Simulation summary

According to DD-PBE0 on HSE06 geometries, a Ti interstitial defect in As1 Ga1 (charge +1, spin 3/2, about Td symmetry, nucleus: Ga with 4 As at 2.45 to 2.46 Å, 6.21 Å from the atom with the most spin, mean of 12 alike) (remark: the isotropic part lacks core polarization) has an isotropic hf interaction constant a of ⁶⁹Ga of 3.31 MHz and a ⁶⁹Ga anisotropic hyperfine parameter b (A∥ = a + 2b) of 0.12 MHz. According to rev-vdW-DF2//r2SCAN+rVV10, the reaction Ag* + pyridine(g) → Ag(py)* (py = pyridine) at a top Ag atom (originally bonded to 4 Cl) on AgCl(100) surface (1.81 nm² cell) (remark: not checked against measurements; the whole slab distorted, so it may not be the real surface) has a ligand-uptake reaction energy of -0.78 eV. At the r²SCAN level, mode I cleavage on (100) in C1 V1 (space group Fm-3m, No. 225) (cut between atomic planes 2.07 Å apart, with V and C outermost on both sides) shows a rigid decohesion energy at an opening of 1.05 Å of 2.510 J m⁻², a rigid decohesion energy at an opening of 1.4 Å of 2.916 J m⁻², a rigid decohesion energy at an opening of 1.9 Å of 3.223 J m⁻², a rigid decohesion energy at an opening of 2.6 Å of 3.418 J m⁻², a rigid decohesion energy at an opening of 3.6 Å of 3.514 J m⁻² and a rigid separation energy in the large-separation limit of 3.544 J m⁻². According to r2SCAN-D4//ωB97X-D3(BJ), the gas-phase dissociative electron attachment e⁻ + SiCl3(iPr-amd) → SiCl3 + iPr-amd⁻ (iPr-amd: N,N'-diisopropylacetamidinato) (remark: not checked against measurements) has a 0 K thermochemical limit for the reaction of 2.10 eV. At the r2SCAN ΔSCF level, an O atom (neighbours Ga at 1.86 Å (which has 4 O), Zn at 1.97 Å (4 O), Zn at 2.10 Å (4 O), In at 2.39 Å (6 O)) in amorphous In-Ga-Zn oxide (In:Ga:Zn = 1:1:2) (defect-free, quenched sample 7) (remark: not checked against measurements; a learned potential made the glass) shows an EB(O 1s) − ⟨EB(O 1s, defect-free film)⟩ of 0.45 eV. According to G0W0@ωB97X-D3(BJ)//ωB97X-D3(BJ), gaseous YF2 (name: yttrium difluoride) (remark: not checked against measurements) has an ionization energy of occupied level 7, counted from the highest, degenerate levels grouped of 33.9 eV, an ionization energy of occupied level 8, counted from the highest, degenerate levels grouped of 36.0 eV and an ionization energy of occupied level 9, counted from the highest, degenerate levels grouped of 36.5 eV. At the DD-r2SCAN level, F at the O position paired with F at the O position in wurtzite BeO (in its lowest form at each charge) (remark: the pair may not be bound; not checked against measurements) shows a lowest principal value of the defect elastic dipole, q = +2, Fermi energy at the valence-band maximum (expansion positive) of 3.0 eV, a second-largest principal value of the elastic dipole tensor Pij at q = +2 with the Fermi level at the valence band edge (positive sign for expansion) of 3.4 eV and a highest elastic dipole principal value for the defect with charge +2, Fermi level at the top of the valence band (expansion positive) of 15.6 eV. According to r2SCAN+rVV10, one Mn atom on free-standing pristine monolayer h-BN, at 2% biaxial tension (remark: this method missed its lab check) has a −ΔE_ads at the most stable site, relative to the free atom of 0.16 eV, a transition-state energy relative to the isolated atom, for passage through the sheet of 5.43 eV, an energy relative to bulk Mn at its deepest site of 3.29 eV and an energy change on moving one Mn atom from the bulk to the transition state for crossing the sheet of 8.88 eV.